Simulation summary

- rutile molybdenum dioxide(101) surface, t_film = 10.4 Å: DFT-r2SCAN surface energy 1.46 J/m²
- C9 Ca9 Se1 Te2 (P-62m, No. 189): DFT-r2SCAN orientationally averaged effective hole mass (harmonic average) 0.493 m_0, 50th-percentile optical transition energy 5.240 eV, Ca3SeC3–Ca3TeC3 mixing energy (P-6m2 endmembers as reference) 2.635 meV per atom
- Ag5 Al4(100) surface (I4/mmm, No. 139), t_film = 8.7 Å: DFT-r2SCAN mean NN distance 2.769 Å, film thickness measured between the outermost atomic centers 7.397 Å, shortest nearest-neighbor distance 2.715 Å
- Zr2TaVGe2 (Immm): PBEsol+DMFT largest long-lived d-shell local moment in the paramagnetic state 0.211 Bohr magnetons, largest instantaneous d-electron local moment 1.827 Bohr magnetons, m*/m_band 1.111
- As1 B4 Ga1 P3 Sb1 (P1, No. 1): DFT-HSE06 (remark: doubtful) electron band mass 0.30 m_0
- Ir1 Pt3 Si4 (Pm, No. 6): PET-OMat-S (machine-learned potential) formation energy -0.70 eV per atom
- Sn3GeSi2N8 (R3m), As substituting for N (next to 2 Si and 2 Sn), 1 in 16: DFT-r2SCAN c-axis lattice parameter 14.90 Å, mean distance between the dopant and its 4 nearest neighbours 2.401 Å, volume change per atom 8.468 %
- Mn3 O6 Re1(010) surface (P21/c, No. 14), t_film = 7.8 Å: r²SCAN+rVV10 (remark: not the ground state; doubtful) density of states N(E) averaged over approximately E_F ± 0.2 eV 0.194 states/eV per atom, spin polarization near the Fermi level -93.58 %
- Al1 Au1 Li1 Sc1(110) surface (F-43m, No. 216), t_film = 4.5 Å: DFT-HSE06 (remark: doubtful: the gap is so narrow that the bands may be crossed or inverted) theoretical minimum vertical band gap 0.194 eV
- ZrTi2Nb2N5 (I4mm), (110) surface, 6.5 Å film: DFT-r2SCAN WF 2.75 eV
- Ir4 Rh1(110) surface (I4/m, No. 87), t_film = 4.3 Å: DFT-PBEsol density of states N(E) averaged over approximately E_F ± 0.2 eV 1.856 states/eV per atom
- cubic boron arsenide (F-43m, No. 216), point defect Fe_B, 1 out of 27: DFT-PBEsol total spin magnetic moment of the cell 1 Bohr magnetons, max. atomic spin moment m_s 0.833 Bohr magnetons